According to ωB97M-V/SMD//B3LYP-D4 with no outer waters, the aqueous conversion of [WO3(C2H4NO2)(C2H5NO2)]⁻ (distorted octahedral, singlet, ligand bound by 1 amine N and 2 carboxyl O, protonated at amine N) to [WO2(C2H4NO2)2(OH)]⁻ (octahedral, singlet, ligand bound by 2 amine N and 1 carboxyl O) (balanced by liquid water; ligand, in any protonation state: glycinate) (remark: not checked against measurements) has a standard ΔG at 25 °C of 15.1 kJ/mol.

According to LC-ωPBE-D3(BJ)/SMD//B3LYP-D4 with no outer waters, the aqueous conversion of [GeCl(OH)(H2O)2] (seesaw, singlet) to [GeCl(OH)(H2O)] (trigonal pyramidal, singlet) (balanced by liquid water) (remark: not checked against measurements) has a standard ΔG at 25 °C of -17.4 kJ/mol.

At the PBE0-D3(BJ)/SMD//B3LYP-D4 with no outer waters level, the aqueous conversion of [Sn(C3H3O4)(H2O)3]⁺ (distorted seesaw, singlet, ligand bound by 1 carboxyl O, protonated at carboxyl O) to [Sn(C3H3O4)(H2O)4]⁺ (square pyramidal, singlet, ligand bound by 1 carboxyl O, protonated at carboxyl O) (balanced by liquid water; ligand, in any protonation state: malonate) (remark: not checked against measurements) shows a standard ΔG at 25 °C of 5.1 kJ/mol.

At the PBE0-D3(BJ)/SMD//B3LYP-D4 with no outer waters level, the aqueous conversion of [Sc(C4H3O6)(H2O)4] (distorted capped trigonal prismatic, singlet, ligand bound by 1 alcohol O and 2 carboxyl O, protonated at alcohol O) to [Sc(C4H4O6)(OH)(H2O)3] (octahedral, singlet, ligand bound by 2 carboxyl O, protonated at alcohol O ×2) (balanced by liquid water; ligand, in any protonation state: L-tartrate) (remark: not checked against measurements) shows a standard ΔG at 25 °C of 13.5 kJ/mol.

According to PBE0-D3(BJ)/SMD//B3LYP-D4 with no outer waters, the aqueous conversion of [Fe(C5H11NO2S)(OH)(H2O)4]²⁺ (octahedral, sextet, ligand bound by 1 carboxyl O, protonated at amine N) to [Fe(C5H11NO2S)(OH)(H2O)2]²⁺ (octahedral, sextet, ligand bound by 1 amine N, 1 carboxyl O and 1 thioether S, protonated at carboxyl O) (balanced by liquid water; ligand, in any protonation state: L-methioninate) (remark: not checked against measurements) has a standard ΔG at 25 °C of 5.2 kJ/mol.

At the PBE0-D3(BJ)/SMD//B3LYP-D4 with no outer waters level, the aqueous conversion of [Ca(C6H6O7)(H2O)5] (dodecahedral, singlet, ligand bound by 1 alcohol OH and 2 carboxyl O, protonated at carboxyl O and coordinated alcohol O) to [Ca(C6H6O7)(H2O)6] (capped trigonal prismatic, singlet, ligand bound by 1 carboxyl O, protonated at alcohol O and carboxyl O) (balanced by liquid water; ligand, in any protonation state: citrate) (remark: not checked against measurements) shows a standard ΔG at 25 °C of 9.3 kJ/mol.

At the ωB97M-V/SMD//B3LYP-D4 with no outer waters level, the aqueous conversion of [Bi(NH2OH)(OH)(H2O)6]²⁺ (distorted dodecahedral, singlet, ligand bound by 1 amine N, protonated at O on N) to [Bi(NH2OH)(OH)(H2O)5]²⁺ (pentagonal bipyramidal, singlet, ligand bound by 1 O on N, protonated at amine N) (balanced by liquid water; ligand, in any protonation state: hydroxylamine) (remark: not checked against measurements) shows a standard ΔG at 25 °C of -20.2 kJ/mol.

At the r2SCAN-D4/SMD//B3LYP-D4 with no outer waters level, the aqueous conversion of [FeCl2(OH)(H2O)2]⁻ (trigonal bipyramidal, quintet) to [FeCl2(OH)]⁻ (trigonal planar, quintet) (balanced by liquid water) (remark: not checked against measurements) shows a standard ΔG at 25 °C of -4.3 kJ/mol.

According to r2SCAN-D4/SMD//B3LYP-D4 with no outer waters, the aqueous conversion of [Ba(C3H2O4)(H2O)8] (tricapped trigonal prismatic, singlet, ligand bound by 1 carboxyl O) to [Ba(C3H2O4)(H2O)6] (dodecahedral, singlet, ligand bound by 2 carboxyl O) (balanced by liquid water; ligand, in any protonation state: malonate) (remark: not checked against measurements) has a standard ΔG at 25 °C of -14.5 kJ/mol.

According to PBE0-D3(BJ)/SMD//B3LYP-D4 with no outer waters, the aqueous conversion of [Cu(C9H6NO)(H2O)] (distorted T-shaped, singlet, ligand bound by 1 phenolic O and 1 ring N) to [Cu(C9H7NO)(OH)] (T-shaped, singlet, ligand bound by 1 phenolic OH and 1 ring N, protonated at coordinated phenolic O) (balanced by liquid water; ligand, in any protonation state: 8-hydroxyquinolinate) (remark: not checked against measurements) has a standard ΔG at 25 °C of 13.9 kJ/mol.

At the ωB97M-V/SMD//B3LYP-D4 with no outer waters level, the aqueous conversion of [Ta(C6H4O2)2(OH)2]⁻ (distorted octahedral, singlet, ligand bound by 4 phenolic O) to [Ta(C6H4O2)(C6H5O2)(OH)3]⁻ (octahedral, singlet, ligand bound by 3 phenolic O, protonated at phenolic O) (balanced by liquid water; ligand, in any protonation state: catecholate) (remark: not checked against measurements) shows a standard ΔG at 25 °C of 25.7 kJ/mol.

At the LC-ωPBE-D3(BJ)/SMD//B3LYP-D4 with no outer waters level, the aqueous conversion of [Al(C2H4NO2)(H2O)4]²⁺ (octahedral, singlet, ligand bound by 1 amine N and 1 carboxyl O) to [Al(C2H5NO2)(OH)(H2O)4]²⁺ (octahedral, singlet, ligand bound by 1 carboxyl O, protonated at amine N) (balanced by liquid water; ligand, in any protonation state: glycinate) (remark: not checked against measurements) shows a standard ΔG at 25 °C of 7.8 kJ/mol.

According to PBE0-D3(BJ)/SMD//B3LYP-D4 with no outer waters, the aqueous conversion of [Sn(NO3)(OH)(H2O)] (roughly pyramidal, with the ion at the apex, singlet, ligand bound by 2 O) to [Sn(NO3)(OH)(H2O)3] (square pyramidal, singlet, ligand bound by 1 O) (balanced by liquid water; ligand, in any protonation state: nitrate) (remark: not checked against measurements) has a standard ΔG at 25 °C of 20.3 kJ/mol.

At the ωB97M-V/SMD//B3LYP-D4 with no outer waters level, the aqueous conversion of [Ga(C7H4O3)(H2O)4]⁺ (octahedral, singlet, ligand bound by 1 carboxyl O and 1 phenolic O) to [Ga(C7H5O3)(OH)(H2O)2]⁺ (trigonal bipyramidal, singlet, ligand bound by 1 carboxyl O and 1 phenolic O, protonated at carboxyl O) (balanced by liquid water; ligand, in any protonation state: salicylate) (remark: not checked against measurements) shows a standard ΔG at 25 °C of 15.3 kJ/mol.

According to ωB97M-V/SMD//B3LYP-D4 with no outer waters, the aqueous conversion of [Mn(C2HO4)(H2O)4]⁺ (octahedral, sextet, ligand bound by 2 carboxyl O, protonated at carboxyl O) to [Mn(C2HO4)(H2O)5]⁺ (octahedral, sextet, ligand bound by 1 carboxyl O, protonated at carboxyl O) (balanced by liquid water; ligand, in any protonation state: oxalate) (remark: not checked against measurements) has a standard ΔG at 25 °C of 5.4 kJ/mol.

According to ωB97M-V/SMD//B3LYP-D4 with no outer waters, the aqueous conversion of [TeOF(OH)2]⁻ (seesaw, singlet) to [TeO2F]⁻ (trigonal pyramidal, singlet) (balanced by liquid water) (remark: not checked against measurements) has a standard ΔG at 25 °C of 11.9 kJ/mol.

At the ωB97M-V/SMD//B3LYP-D4 with no outer waters level, the aqueous conversion of [Sn(C2H7O7P2)(H2O)4]⁺ (roughly square pyramidal, singlet, ligand bound by 1 phosphoryl O, protonated at alcohol O and phosphoryl O ×3) to [Sn(C2H7O7P2)(H2O)2]⁺ (seesaw, singlet, ligand bound by 2 phosphoryl O, protonated at alcohol O and phosphoryl O ×3) (balanced by liquid water; ligand, in any protonation state: 1-hydroxyethane-1,1-diphosphonate) (remark: not checked against measurements) shows a standard ΔG at 25 °C of -14.9 kJ/mol.

At the ωB97M-V/SMD//B3LYP-D4 with 12 explicit outer waters and a learned potential's vibrations level, the aqueous conversion of [Hf(C6H4O2)(OH)(H2O)4]⁺ (pentagonal bipyramidal, singlet, ligand bound by 2 phenolic O) to [Hf(C6H4O2)(OH)(H2O)5]⁺ (dodecahedral, singlet, ligand bound by 2 phenolic O) (balanced by liquid water; ligand, in any protonation state: catecholate) (remark: not checked against measurements; unsure by about 10 kJ/mol) shows a standard ΔG at 25 °C of 13.0 kJ/mol.

According to PBE0-D3(BJ)/SMD//B3LYP-D4 with no outer waters, the aqueous conversion of [TiO(C2H4NO2)2(OH)]⁻ (distorted octahedral, singlet, ligand bound by 2 amine N and 2 carboxyl O) to [Ti(C2H4NO2)2(OH)3]⁻ (octahedral, singlet, ligand bound by 2 amine N and 1 carboxyl O) (balanced by liquid water; ligand, in any protonation state: glycinate) (remark: not checked against measurements) has a standard ΔG at 25 °C of 23.2 kJ/mol.

At the ωB97M-V/SMD//B3LYP-D4 with no outer waters level, the aqueous conversion of [TiF(OH)2(H2O)3] (octahedral, doublet) to [TiF(OH)2(H2O)2] (trigonal bipyramidal, doublet) (balanced by liquid water) (remark: not checked against measurements) shows a standard ΔG at 25 °C of 3.7 kJ/mol.

According to ωB97M-V/SMD//B3LYP-D4 with no outer waters, the aqueous conversion of [Mn(H3SiO4)2(H2O)4] (octahedral, sextet, ligand bound by 2 O, protonated at O ×6) to [Mn(H3SiO4)2(H2O)2] (tetrahedral, sextet, ligand bound by 2 O, protonated at O ×6) (balanced by liquid water; ligand, in any protonation state: silicate) (remark: not checked against measurements) has a standard ΔG at 25 °C of 13.8 kJ/mol.

According to r2SCAN-D4/SMD//B3LYP-D4 with no outer waters, the aqueous conversion of [Mo(C6H4O2)(H2O)4]⁺ (octahedral, quartet, ligand bound by 2 phenolic O) to [Mo(C6H5O2)(OH)(H2O)4]⁺ (octahedral, quartet, ligand bound by 1 phenolic O, protonated at phenolic O) (balanced by liquid water; ligand, in any protonation state: catecholate) (remark: not checked against measurements; a structure keeps a stray imaginary mode) has a standard ΔG at 25 °C of 25.0 kJ/mol.

According to PBE0-D3(BJ)/SMD//B3LYP-D4 with no outer waters, the aqueous conversion of [Sc(C6H5O2)(H2O)6]²⁺ (pentagonal bipyramidal, singlet, ligand bound by 1 phenolic O, protonated at phenolic O) to [Sc(C6H5O2)(H2O)5]²⁺ (octahedral, singlet, ligand bound by 1 phenolic O, protonated at phenolic O) (balanced by liquid water; ligand, in any protonation state: catecholate) (remark: not checked against measurements) has a standard ΔG at 25 °C of -12.8 kJ/mol.

At the PBE0-D3(BJ)/SMD//B3LYP-D4 with no outer waters level, the aqueous conversion of [Bi(C10H12N2O8)(H2O)2]⁻ (dodecahedral, singlet, ligand bound by 2 amine N and 4 carboxyl O) to [Bi(C10H12N2O8)(H2O)]⁻ (capped trigonal prismatic, singlet, ligand bound by 2 amine N and 4 carboxyl O) (balanced by liquid water; ligand, in any protonation state: ethylenediaminetetraacetate) (remark: not checked against measurements) shows a standard ΔG at 25 °C of -8.8 kJ/mol.